DFT results

r2SCAN predicts that TiNbMo14 in Cmmm has an a of 6.329 angstrom, a lattice parameter b of 8.956 angstrom, a cell length c of 8.928 angstrom, a theoretical density of 9.740 g/cm3, an average nearest-neighbor distance of 2.722 angstrom and a minimum first-shell distance around Ti of 2.742 angstrom.

MACE-MPA-0 (machine-learned potential) predicts that the Pt-Al compound Pt5Al6 in Immm, #71 has a modulus of rigidity (Hill average) of 46.73 GPa, an E_VRH of 128.2 GPa, a Poisson's ratio (Voigt–Reuss–Hill average) of 0.371, an aggregate compressional wave velocity V_P of 4.509 km s⁻¹, a speed of sound (shear waves, polycrystal) of 2.040 km s⁻¹ and a θ_D^el of 275.9 K.